DFT results

Task: estimate the r²SCAN+rVV10 result for Y$_{4}$P$_{3}$Bi (space group Cmmm, #65).
Answer: D(E) averaged from about 0.2 eV below to about 0.2 eV above E$_{F}$ 0.099 states/eV per atom

Q: What does rVV10 give for TaIr$_{2}$ (space group P6$_{4}$22, #181)?
A: The D(E) averaged from about 0.2 eV below to about 0.2 eV above E$_{F}$ is 0.931 states/eV per atom.

Task: estimate the WC result for Ti$_{2}$Ag$_{5}$ (space group I4/mmm, #139).
Answer: D(E) averaged from about 0.2 eV below to about 0.2 eV above E$_{F}$ 0.443 states/eV per atom

Q: What does DFT-PBEsol give for Y$_{6}$Al$_{2}$O (space group Fm$\bar{3}$m, #225)?
A: The D(E) averaged from about 0.2 eV below to about 0.2 eV above E$_{F}$ is 0.772 states/eV per atom.

Task: estimate the optPBE-vdW result for WS2 (space group R-3m).
Answer: D(E) averaged from about 0.2 eV below to about 0.2 eV above E$_{F}$ 0.427 states/eV per atom and average Fermi velocity 4.397 10⁵ m/s

Task: estimate the DFT (LDA) result for MnFeGe (space group Pmmn, #59).
Answer: D(E) averaged from about 0.2 eV below to about 0.2 eV above E$_{F}$ 0.693 states/eV per atom, spin polarization ratio near the Fermi energy -38.74 % and maximum local spin moment 2.708 μ_B

Task: estimate the hybrid DFT (HSE06) result for MnP-type MoAs (+1.5% uniaxial strain parallel to [010]).
Answer: D(E) averaged from about 0.2 eV below to about 0.2 eV above E$_{F}$ 0.358 states/eV per atom, ΔE vs. the undeformed cell 2.327 meV/atom and uniaxial stress (tension positive) 3.128 GPa

Task: estimate the BEEF-vdW result for ScNi$_{3}$Si$_{2}$ (space group P6/mmm, #191).
Answer: D(E) averaged from about 0.2 eV below to about 0.2 eV above E$_{F}$ 0.818 states/eV per atom

Q: What does DFT-PBEsol give for HfNiSi2 (space group Cmcm)?
A: The D(E) averaged from about 0.2 eV below to about 0.2 eV above E$_{F}$ is 0.193 states/eV per atom, the shear modulus (VRH average) is 79.87 GPa, the isotropic Young's modulus in the Voigt–Reuss–Hill (VRH) scheme is 208.0 GPa, the Poisson's ratio (Hill) is 0.302, the longitudinal sound speed in the polycrystalline material is 5.716 km s⁻¹ and the shear sound speed (polycrystalline) is 3.043 km s⁻¹.

Q: What does DFT-PBEsol give for Ti$_{2}$MnFeIr$_{2}$Al$_{2}$ (space group P$\bar{4}$m2, #115) (with the lattice vectors of Hf$_{2}$MnFeIr$_{2}$Al$_{2}$)?
A: The D(E) averaged from about 0.2 eV below to about 0.2 eV above E$_{F}$ is 0.595 states/eV per atom, the spin polarization ratio near the Fermi energy is -87.05 %, the maximum local spin moment is 1.168 μ_B, the magnetocrystalline anisotropy energy E$_{MCA}$ (positive favors an easy axis) is -0.052 meV/atom, the uniaxial magnetocrystalline anisotropy constant K$_{u}$ (positive for easy axis) is -0.582 MJ/m³ and the orbital magnetic moment of the most magnetic element is 0.073 μ_B.

Q: What does DFT-PBEsol give for MnCoP (space group P$\bar{6}$2m, #189) (with the lattice vectors of MnRhP)?
A: The D(E) averaged from about 0.2 eV below to about 0.2 eV above E$_{F}$ is 0.584 states/eV per atom, the spin polarization ratio near the Fermi energy is -61.42 %, the shear modulus (VRH average) is 63.77 GPa, the isotropic Young's modulus in the Voigt–Reuss–Hill (VRH) scheme is 152.6 GPa, the single-crystal elastic constant C11 is 172.9 GPa and the single-crystal elastic constant C12 is 39.20 GPa.

Q: What does r²SCAN+rVV10 give for YCo2Ge2 (space group I4/mmm)?
A: The D(E) averaged from about 0.2 eV below to about 0.2 eV above E$_{F}$ is 0.502 states/eV per atom.